First-principles data

| Formula | Symmetry | System | Functional | Result |
|---|---|---|---|---|
| HfTiGe<sub>2</sub> | Amm2, No. 38 | +3% shear strain between [001] and [100] | PBEsol | electronic density of states near the Fermi level (within about 0.2 eV) 0.476 states/eV per atom; Fermi velocity averaged over the Fermi surface 3.848 10⁵ m/s; total energy per atom referenced to zero strain 0.633 meV atom⁻¹; shear stress 0.312 GPa |
| CdHgAsCl | P3m1 | - | LDA (VWN) | electronic density of states near the Fermi level (within about 0.2 eV) 0.162 states/eV per atom; Fermi velocity averaged over the Fermi surface 3.699 10⁵ m/s |
| Co<sub>7</sub>Ni | Pmm2, No. 25 | +1.5% biaxial strain in the (001) plane | LAK | electronic density of states near the Fermi level (within about 0.2 eV) 0.708 states/eV per atom; electron spin polarization in an energy window around E<sub>F</sub> -69.10 %; largest on-site spin moment 1.919 μ_B |
| Al<sub>2</sub>AsSb | P-4m2, No. 115 | - | PBEsol | electronic density of states near the Fermi level (within about 0.2 eV) 0.373 states/eV per atom |